Calculated properties

Within DFT (r2SCAN), a Zn atom (neighbours O at 1.89, 2.01, 2.02 and 2.03 Å; nearest metal Zn at 2.72 Å; 2.65 Å from the defect) at an O vacancy (charge +2; the missing O was bonded to 1 In and 3 Zn; nearest metals Zn at 1.9 Å, Zn at 2.3 Å, In at 2.3 Å, Zn at 2.6 Å and Zn at 2.9 Å) in amorphous In-Zn oxide (In:Zn = 1:2) (remark: not checked against measurements; a learned potential made the glass; without the cell's charged background, about 0.2 eV higher per unit of positive charge; with the core hole its sign may differ) is found to have an initial-state chemical shift of the Zn 1s binding energy from its mean in the defect-free film of 0.12 eV and an initial-state zinc 1s core-electron binding energy minus that of the same atom without the defect of -0.64 eV.

ruthenium thermal ALD on Ru(0001), metal precursor [RuCl2(CO)3]2, co-reactant HCHO (doses: 10 Pa for 2 s then 100 Pa for 10 s, with 5 s purges) was studied in a mean-field microkinetic model on rev-vdW-DF2 (worse than guessing on published processes) (remark: this model missed its lab check; the model has no sink for the precursor's carbon, so any that stays limits growth; unlimited, CVD-like growth from an endless supply of gas, with solid C favoured), where its net number of Ru atoms deposited per unit area per cycle at 400 °C equals 17 atoms/nm².